First-principles data

formula & space group & functional & atomic volume [Å3/atom] \\
\hline
Al₄V₂Y & I4/mmm & r²SCAN & 16.7 \\